DFT results

Fe$_{3}$CoNi$_{3}$ (space group Imm2) by PBEsol => magnetization M 1.6 Bohr magnetons per atom
CdZnSe$_{2}$ (space group P3m1), keeping the CdZnS$_{2}$ lattice by Stillinger-Weber (force field) => wavenumber of the lowest-lying optical phonon at the Brillouin zone centre (negative if imaginary) 93.26 cm^-1